At the AM05+SOC level, lead metastannate in R-3c (at 6 GPa) (remark: doubtful: it includes the strain energy of another functional's geometry) shows a relative enthalpy ΔH vs. the Fd-3m polymorph of -147.3 meV/atom.